DFT results

Within RPBE//r2SCAN+rVV10, the etch step *PtF + *F → PtF2(g) (the Pt is an adatom, and takes F from the terrace) on Pt(111) with 3.7 F per nm² on its terrace (1.07 nm² cell) (remark: not checked against measurements; its electronic state is in doubt; the open-shell product is less sure) is found to have a reaction energy (to the separated products) of 1.32 eV and a desorption energy of the gaseous product (from its lowest adsorbed form found) of 1.36 eV.
Within optB88-vdW//r2SCAN+rVV10, the reaction [C4H9S]* + MoO2Cl2 → Cl* + [C4H9S]MoO2Cl at a full inhibitor layer of butanethiol (bound by BuSH + OH* → C4H9S* + H2O; 2.7 per nm²) on a-TiO₂ (4.1 OH/nm²) (surface cell area 1.46 nm²) (remark: not checked against measurements; one patch of a glass that a learned potential made) is found to have a reaction energy (from the separated reactants to the separated products) of 0.29 eV.
An O atom (bonded to 1 In and 3 Zn; 2.71 Å from the defect) at interstitial H (charge +1; as a hydroxyl; nearest metals Zn at 2.5 Å, In at 2.7 Å, Zn at 2.7 Å, In at 2.8 Å and Zn at 2.8 Å) in In-Ga-Zn oxide (amorphous, 3:1:1 metal atomic ratio) was studied in HSE06 on r2SCAN geometries (remark: such values missed their lab check; a learned potential made the glass), where its quadrupole coupling C_Q of ¹⁷O equals 2.14 MHz.
Within HSE, a W vacancy in a stack of monoclinic HfO2(010) between W(110) electrodes with 5.6 more O per nm² (electrode plane in contact with the oxide, interface 1, first shell of 1 O + 10 W, defect coverage 9.4×10¹³ cm⁻²) (remark: one site in one model; a hybrid's energy for a metal is a doubtful reference; not checked against measurements) is found to have a formation energy at the electrode's Fermi level (against bcc W) of 1.61 eV.
Within r²SCAN, an O atom (bonded to 4 Ga; to 3 Ga without the defect; 3.77 Å from the defect) at an O vacancy holding one H (charge -1; as H on metal; the missing O was bonded to 4 Ga; nearest metals Ga at 1.2 Å, Ga at 1.5 Å, Ga at 3.2 Å, Ga at 3.4 Å and Ga at 3.4 Å) in Ga₂O₃ in the amorphous phase (remark: such values missed their lab check; a learned potential made the glass; metals trap two of the electrons, and in HSE06 such forms are almost never as stable as charge +1) is found to have a quadrupole coupling C_Q of ¹⁷O of 2.75 MHz and a field-gradient asymmetry η of 0.23.
Within r²SCAN, a Ga atom (bonded to 5 O at 1.92 to 2.01 Å) in amorphous indium-gallium oxide (1:1 In:Ga) (pristine, quenched model 1) (remark: such values missed their lab check; a learned potential made the glass) is found to have a quadrupole coupling C_Q of ⁷¹Ga of 11.4 MHz and a field-gradient asymmetry η of 0.61.
Tetrakis(tert-butoxo)hafnium adsorbed on a full inhibitor layer of pyridine (bound by pyridine → C5H4N* + ½ H2; 4.7 per nm²), less one molecule per cell, on Cu (111), bare (in-plane cell area 1.48 nm², pressure of the gas 10 Pa) was studied in transition-state theory on rev-vdW-DF2//r2SCAN+rVV10 (remark: not checked against measurements; with estimated vibrations), where its log10 of the equilibrium fractional coverage by the intact molecule, ignoring reactions (250 °C) equals -10.3.
the gas-phase reaction e + AsF₂Cl → AsFCl + F⁺ + 2e was studied in PBE0-D3(BJ)//ωB97X-D3(BJ) (remark: not checked against measurements), where its thermochemical threshold energy at 0 K equals 22.03 eV.
Au on Mo's site at the coherent twin boundary on (112) in Mo (space group Im-3m) was studied in RPBE on r2SCAN geometries (remark: not checked against measurements), where its segregation energy (on the site nearest the fault plane, negative if bound) equals -0.446 eV and its segregation energy (on the lowest site near the fault, negative if bound) equals -0.503 eV.
an intermediate species in the vapor-phase ligand exchange of AlH(CH₃)₂ with Al(C₂H₅)₃ producing AlH(C₂H₅)(CH₃) and Al(C₂H₅)₂(CH₃) (S = 0, new bonds formed and old bonds not yet broken) was studied in PW6B95-D3(BJ)//ωB97X-D3(BJ) (remark: not checked against measurements), where its enthalpy at 298 K relative to the separated reactants equals -96.5 kJ/mol.
Within HSE06 (partly with r2SCAN force constants) + T-matrix and Boltzmann transport, indium-site phosphorus in bixbyite indium(III) oxide (indium site of C2 point symmetry, charge q = +2, scattering from mobile carriers omitted, [defect] = 1 × 10²⁶ m⁻³) (remark: the same calculation in r2SCAN missed its lab check on dopants that give free carriers; the defect's scattering is probably a little low) is found to have a lattice thermal conductivity at 200 K of 11.3 W/(m K), a lattice thermal conductivity at 400 K of 6.49 W/(m K) and a lattice thermal conductivity at 600 K of 4.85 W/(m K).
dissociative electron ionisation of an isolated TaF₅(NH₃) molecule into TaF₅⁺, neutral NH₃ and 2 outgoing electrons was studied in PBE0-D3(BJ)//ωB97X-D3(BJ) (remark: not checked against measurements), where its thermochemical threshold energy at 0 K equals 14.54 eV.
Within transition-state theory on r2SCAN+rVV10, the reaction N-H* + Ru(dmpd)2 → N-Ru(dmpd)* + Hdmpd (Ru(dmpd)2 = bis(2,4-dimethylpentadienyl)ruthenium) on amorphous Si₃N₄ surface with 4.3 NH₂ nm⁻² and 4.3 NH nm⁻² (in-plane cell area 1.16 nm², pressure of the gas 10 Pa) (remark: this method missed its lab check on sticking probabilities; its edge-sharing tetrahedra may be unusually reactive; one patch of a glass that a learned potential made; the slab has a lower form) is found to have a Arrhenius activation energy of the reaction from the adsorbed state (250 °C) of 1.07 eV, a log10 of the prefactor of the reaction from the adsorbed state in s⁻¹ (250 °C) of 11.7, a log10 of the rate constant of the reaction from the adsorbed state in s⁻¹ (250 °C) of 1.3, a log10 of the reverse rate constant in s⁻¹ (250 °C) of 8.7 and a log10 of the reaction probability per collision (250 °C) of -10.5.
the isolated neutral As–Ir diatomic system (lowest-energy electronic solution found, vs. two non-interacting atoms) was studied in scalar-relativistic ωB97M-V (remark: not checked against measurements; lacks spin-orbit coupling, which matters here), where its interaction energy (1.6 Å apart) equals 6.536 eV, its interaction energy (1.8 Å apart) equals -0.859 eV and its interaction energy (2 Å apart) equals -2.905 eV.
Within RPBE//rev-vdW-DF2, RuCl₂(CO)₃* + SiI₃* → RuCl(CO)₃* + SiClI₃* on Ru/Si-terminated RuSi(110) (CsCl-type) (remark: further bonds break past the saddle) is found to have an activation barrier from the separately adsorbed reactants of 0.78 eV.
Within r2SCAN ΔSCF on HSE06 geometries, an O atom (bonded to 2 Si at 1.59 to 1.79 Å with an angle of 134°; 2.3 Å from the defect's centre; 4.1 Å into the amorphous SiO2 from the interface) at interstitial H (charge -1; 5.2 Å into the amorphous SiO2 from the interface) in a stack of m-HfO₂(001)/a-SiO₂ heterostructure (remark: atoms' shifts narrowly missed their lab check; one small model of the interface) is found to have a core-level O 1s binding-energy shift (relative to the same atom without the defect) of -2.62 eV.
Zirconium-site ruthenium in monoclinic zirconium dioxide (space group P2₁/c, monoclinic) (total spin moment of 2 μB in the +2 charge state and 3 μB in the +1 charge state) was studied in r²SCAN (remark: the spin is unsure; a lower electronic state was found; such values missed their lab check), where its effective phonon energy (charge +2, along the +2/+1 configuration coordinate) equals 31 meV, its relaxation energy (charge +1, from the geometry of charge +2) equals 1.30 eV, its Huang Rhys factor (charge +1, from the geometry of charge +2) equals 45, its effective phonon energy (charge +1, along the +2/+1 configuration coordinate) equals 24 meV and its emission width at 0 K (electron capture at charge +2) equals 0.53 eV.
the reaction cyclo[CH2CH2CH2CH2CH2CH2]* → cyclo[CH2CH2CH2CH2CH2CH]* + H* on Si-terminated tetragonal WSi2(112) was studied in harmonic transition-state theory on RPBE//rev-vdW-DF2, where its log10 of the backward rate constant in s⁻¹ (300 °C, per site at unit coverages) equals -5.3 and its log10 of the reaction probability per collision from the gas (300 °C) equals -18.1.
Within ωB97M-V//ωB97X-D3(BJ), gaseous AlH3 (name: aluminium trihydride) is found to have a vertical ionization energy of 11.34 eV and an adiabatic ionization energy of 10.37 eV.
The reaction Si-N + NH3 → Si-NH2 + H-N of one molecule with one Si-N bond in amorphous SiBCN containing 8 atomic percent hydrogen (modeled as Si₂₈B₂₄N₅₄C₈H₁₀) (for the bond with the lowest-lying transition state identified) was studied in PBE0-D3(BJ) on r2SCAN+rVV10 geometries (remark: barely checked against measurements; the glass is a bond-switching model; this glass's gap and easiest reactions may be those of defects; probably about 0.2 eV too low, to judge by coupled cluster on molecules), where its activation barrier (from the molecule's lowest state beside the bond) equals 0.64 eV.
Within r2SCAN+rVV10, wurtzite ZnO with Na on 16.7% of the cation sites and Ga on 16.7% of the cation sites (stress-free, one quasi-random Zn32Na8Ga8O48 cell, single domain) is found to have a clamped-ion piezoelectric constant e33 of -0.51 C/m², an internal-strain part of the piezoelectric constant e33 of 1.72 C/m² and a clamped-ion elastic constant C33 of 290 GPa.
polar Pca2₁ ZrO₂ containing Y on 6.25% of cation sites together with compensating O-site vacancies on 1.56% of O sites ((111) layer under equibiaxial strain of +1%, one Zr₃₀Y₂O₆₃ special quasi-random cell, domain-wall-free polarization reversal through the tetragonal phase) was studied in LDA (remark: the same calculation in r2SCAN+rVV10 missed its lab check; real films switch at far lower fields), where its intrinsic coercive field from the path's steepest slope (forward) equals 7.2 MV/cm and its intrinsic coercive field from the path's steepest slope (backward) equals 6.3 MV/cm.
Within harmonic transition-state theory on RPBE//rev-vdW-DF2, the reaction TaCp(CO)4* → Ta(cyclo[CCHCHCHCH])(CO)4* + H* on Al-terminated Al3Ta(110) (remark: the reactant is unbound in this method, so this means little) is found to have a log10 of the forward rate constant in s⁻¹ (200 °C) of 4.8, a log10 of the forward rate constant in s⁻¹ (300 °C) of 6.4 and a log10 of the forward rate constant in s⁻¹ (400 °C) of 7.5.
Within r2SCAN ΔSCF on r2SCAN+rVV10 geometries, an O atom (in O3; bonded to O, and to C of the surface; accepting an H bond from O) of reacted O3 (turned into CH3O3 (with CH3 from the slab, on Si)) on (101) face of alpha-cristobalite SiO₂ with 2.4 O-bound trimethylsilyl groups and 2.4 OH groups per square nanometre (areal coverage of 0.61 per square nanometer) (remark: its lab check passed, but had no case like this; one of several forms of this termination; other products may be lower; less sure, as electrons probably drifted into a level that the hole pulls down) is found to have a core-level O 1s binding energy (from the vacuum level of the adsorbate-free surface, calibrated to one measured line) of 539.02 eV, a core-level O 1s binding-energy shift (relative to the substrate's own line) of 1.75 eV and a final-state (screening) part of the O 1s shift (relative to the substrate's own line) of -0.29 eV.
B at the coincidence interface of Rh(111) with bcc Ta(110) (one impurity atom per 0.75 nm² at the lowest-energy interstitial site, commensurate at 6:5 surface unit cells, relative rotation 19.5°, Ta slab under -0.4% and -2.4% strain) was studied in r²SCAN (remark: not checked against measurements; an idealized interface, with no sites tried inside the Ta), where its segregation energy from an interstitial site in bulk Rh (negative if bound) equals -0.25 eV.
Within harmonic transition-state theory on RPBE//rev-vdW-DF2, the reaction Ru(CH2CHCHCH2)(PhEt)* + O* → Ru(cyclo[C(CHCH3)CHCHCHCHCH])(CH2CHCHCH2)* + OH* on Ru(0001) (PhEt: ethylbenzene) (remark: the barrier may be too low, as DFT didn't follow the whole path) is found to have a log10 of the forward rate constant in s⁻¹ (200 °C, per site at unit coverages) of -1.2, a log10 of the forward rate constant in s⁻¹ (300 °C, per site at unit coverages) of 1.3, a log10 of the forward rate constant in s⁻¹ (400 °C, per site at unit coverages) of 3.1 and a log10 of the backward rate constant in s⁻¹ (300 °C, per site at unit coverages) of 0.7.
An O atom (bonded to 1 In, 1 Ga and 2 Zn; 2.48 Å from the defect) at interstitial H (charge -1; as H on metal; nearest metals Ga at 1.6 Å, Zn at 1.9 Å, Ga at 2.5 Å, Zn at 3.2 Å and Zn at 3.5 Å) in amorphous In-Ga-Zn oxide (In:Ga:Zn = 1:3:6) was studied in LAK on r2SCAN geometries (remark: such values missed their lab check; a learned potential made the glass; usually not the lowest form at this charge), where its quadrupole coupling C_Q of ¹⁷O equals 3.33 MHz.
The reaction O-H* + Hf(NMe2)4 → O-Hf(NMe2)3* + HNMe2 (Hf(NMe2)4 = tetrakis(dimethylamido)hafnium) at a full inhibitor layer of methoxytrimethylsilane (bound by SiMe3(OMe) + H* → SiC3H9* + CH4O; 2.5 per nm²), less one molecule per cell, on amorphous HfO2 with 6.7 OH per nm² (1.19 nm² cell, gas at 10 Pa) was studied in transition-state theory on rev-vdW-DF2//r2SCAN+rVV10 (remark: not checked against measurements; from a constrained structure, not a true saddle; one patch of a glass that a learned potential made; with estimated vibrations), where its log10 of the net rate per site in s⁻¹, ignoring competing reactions (150 °C) equals 1.0, its log10 of the net rate per site in s⁻¹, ignoring competing reactions (250 °C) equals -0.2 and its log10 of the net rate per site in s⁻¹, ignoring competing reactions (350 °C) equals -1.0.
Within r²SCAN, an additional O atom in a-TiSi (lowest-energy site, averaged over cells) (remark: a most stable site has a host atom moved to another place, and a lower one may have been missed; a learned potential made the glass) is found to have a distance from O to the nearest host atom of 1.96 Å and a coordination number of O of 4.3.
P_Ta defect at a depth of 0.9 Å in N-terminated ε-TaN(10-11) (P moves off-site on relaxation) was studied in rev-vdW-DF2 (remark: this method missed its lab check on pure metals; metastable, as a structure with a displaced host atom lies lower), where its substitution energy (P taken from gaseous PH3 minus 3/2 H2, Ta returned to solid Ta) equals 2.03 eV and its segregation energy (from the like site 3.3 Å deep, negative if this site is favored) equals -1.77 eV.
Within HISS + transition-state theory with r2SCAN prefactors, V_O defect in amorphous In-Ga-Zn oxide, In/Ga/Zn = 2/1/2 (161-atom supercell, sample 7) (remark: a learned potential made the glass; not checked against measurements; the highest saddle's energy is only estimated) is found to have an activation energy of the defect's diffusivity (charge +2, 100 to 400 °C) of 1.67 eV and a log10 of the diffusivity's Arrhenius prefactor in cm²/s (charge +2, 100 to 400 °C) of 0.2.
Within HSE06-D3(BJ)//r2SCAN+rVV10, the reaction PH3(g) → PH2* + H* (dissociative adsorption) at the two atoms of one dimer (bare Si and bare Si) on clean Si(001)-2×1 with one C atom just underneath the site (2.36 nm² supercell) (remark: not checked against measurements) is found to have a reaction energy (from the separated reactants to the product) of -2.65 eV.